Calculated properties

Pt₃Ni₃GeSi₂ (space group I4̄m2) | DFT (PBE) (remark: doubtful: it includes the strain energy of another functional's geometry) | E_f -0.46 eV per atom
Sn₃Si (space group P3m1) | GFN1-xTB (tight binding) | volume per atom 30.8 Å3/atom
La₃YO₆ (space group Cm) | WC (remark: doubtful: it includes the strain energy of another functional's geometry) | E_f -3.47 eV per atom
Y₂GeSiO₇ (space group Cm) | WC (remark: doubtful: it includes the strain energy of another functional's geometry) | E_f -2.97 eV per atom
Ti₂SiGe (space group Pmmm) | DFT (PBEsol) | lattice parameter a 3.624 Å | unit-cell parameter b 3.764 Å | c-axis length 4.362 Å | calculated density 5.482 g/cc | average nearest-neighbor distance 2.612 Å | minimum first-shell coordination distance d_min of Ge 2.612 Å
fcc cobalt | LAK | net magnetization 1.88 μB per atom [experiment: saturation moment per atom 1.8 μB (fcc)]
hexagonal nickel(II) telluride | DFT (PBEsol) (remark: doubtful: it includes the strain energy of another functional's geometry) | E_f -0.21 eV per atom [experiment: formation enthalpy -37.6 kJ/mol (NiAs type, 298 K)]
ZrSi₅C₅Sn (space group P3m1) | TPSS (remark: doubtful: it includes the strain energy of another functional's geometry) | E_f 0.06 eV per atom